Simulation summary

Formula, Symmetry, Functional, Calculated VBM–CBM gap [eV]
Sc2TiO5, Cmc21, an optimally tuned hybrid, 5.64